| formula | symmetry | functional | remark | K/μ | longitudinal elastic wave velocity (v$_l$) [km/s] | speed of sound (transverse waves) [km/s] | Debye velocity [km/s] | Debye temperature [K] | glass limit of κ$_{lat}$ [W m-1 K-1] |
|---|---|---|---|---|---|---|---|---|---|
| ZrNi6Ga6 | Immm | r2SCAN | metallic, and in good metals electrons carry most of the heat | 2.05 | 5.63 | 3.06 | 3.42 | 432 | 1.2 |